## LaMg6Ag6 (Immm)
r²SCAN results
real dielectric function ε1(633 nm): -15
imaginary part of the relative permittivity at 633 nm: 9.7

## ZrCuAs2 (P4/nmm)
r²SCAN results
principal EFG component Vzz at the Zr site: -0.13 ×10²¹ V/m²
electric field gradient asymmetry η at the zirconium nucleus: 0.00
modulus of the zirconium nuclear quadrupole coupling e²Qq/h: 0.543 MHz
highest Zr NQR frequency: 0.163 MHz
principal EFG component Vzz at the Cu site: 0.55 ×10²¹ V/m²
electric field gradient asymmetry η at the copper nucleus: 0.00

## Hf3CoSi3 (C2/m)
r²SCAN results
density of states at the Fermi level with spin-orbit coupling: 0.36 per eV per atom
cohesive energy with SOC: 6.08 eV per atom

## Na2MgMnCl6 (R3)
r2SCAN+U results
principal EFG component Vzz at the Mg site: 0.037 ×10²¹ V/m²
electric field gradient asymmetry η at the magnesium nucleus: 0.00
modulus of the magnesium nuclear quadrupole coupling e²Qq/h: 0.177 MHz
highest Mg NQR frequency: 0.053 MHz
principal EFG component Vzz at the Mn site: 0.104 ×10²¹ V/m²
electric field gradient asymmetry η at the manganese nucleus: 0.00

## BaRh2GaP (I4mm)
r²SCAN results
plasma energy ħω_p: 3.00 eV
root-mean-square Fermi velocity: 5.79 ×10⁵ m/s
electrical resistivity times electron MFP: 32.6 ×10⁻¹⁶ Ω m²
lowest Drude plasma frequency: 2.58 eV
maximum Drude plasma frequency: 3.70 eV
electrical resistivity times electron mean free path (ρ·λ) for transport along the best axis: 24.5 ×10⁻¹⁶ Ω m²

## Ti4Sn(PO4)6 (R-3)
r²SCAN results
effective mass of conduction electrons within the a–b plane: 28 m0
conduction-band effective mass along c: 9.6 m0

## SrMg2Ga2 (I4/mmm)
r²SCAN results
Ga–Ga nearest-neighbor distance: 2.49 Å
Mg–Ga nearest-neighbor distance: 2.82 Å
Sr–Ga nearest-neighbor distance: 3.45 Å

## Rb3K3CrBr8 (C2/m)
r2SCAN+U+rVV10 results
mean net atomic charge of Rb from Bader analysis: 0.84 e
mean net atomic charge of K from Bader analysis: 0.84 e
mean net atomic charge of Cr from Bader analysis: 1.30 e
mean net atomic charge of Br from Bader analysis: -0.79 e